DFT results

Si nitride Si-N bond cleavage by HF2⁻ (SiF3-N(SiH3)2 cluster, aqueous phase) (microsolvated by 4 extra waters, 1 mol/L etchant, associative route) was studied in PBE0-D3(BJ)/SMD//B3LYP-D4 (remark: this method missed its lab check; ωB97M-V's Si-N barriers are far below those from measured etch rates), where its ΔG‡(25 °C, largest rise from reactants or any earlier minimum) equals 34.9 kJ/mol and its base-10 logarithm of the per-bond Eyring rate in s⁻¹ at 25 °C and an etchant concentration of 1 mol L⁻¹ equals 6.7.
Within TASK on r2SCAN geometries, Mg-doped AlSb (F-43m, 2.7×10²⁰ cm⁻³, 1.56% of Al sites substituted) (periodically arranged neutral impurities, cell dimensions from r2SCAN+rVV10 for the undoped crystal, no spin-orbit interaction) (remark: not checked against measurements) is found to have a free holes per dopant of 1.